Simulation summary

[r2SCAN on HSE06 geometries] 4H-carborundum, gallium–gallium complex (GaSi–GaSi), 4H polytype, charge -1, spin 1/2, on the hexagonal site of Si and the hexagonal site of Si, about Cs symmetry, nucleus: C with 4 Si at 1.88 to 1.89 Å, 6.15 Å from the atom with the most spin, mean of 2 alike (remark: in a test radical the isotropic part was over 25% off the all-electron value): isotropic ¹³C hyperfine coupling constant = 6.35 MHz, axial component b of the carbon-13 hyperfine tensor (A∥ = a + 2b) = 2.72 MHz
[r2SCAN on HSE06 geometries] C (Fd-3m), B on C's site next to Si on C's site, charge 0, spin 1/2, about C3v symmetry, nucleus: C with 4 C at 1.53 to 1.54 Å, 3.71 Å from the atom with the most spin, mean of 3 alike (remark: in a test radical the isotropic part was over 25% off the all-electron value): isotropic ¹³C hyperfine coupling constant = 8.82 MHz, axial component b of the carbon-13 hyperfine tensor (A∥ = a + 2b) = 2.01 MHz